- Li3PtGe3 (space group P-4m2): GGA-PBEsol net magnetic moment μ 0.00 μB/atom
- Y6N5 (space group C2/m), (131) surface: r²SCAN surface energy per unit area 1.09 J m⁻²
- KHI2 (space group P21/c): r²SCANh net magnetic moment μ 0.00 μB/atom
- InSn2Se4 (space group R-3m): r²SCAN, from the Fermi surface average Drude plasma frequency calculated with r2SCAN 3.11 eV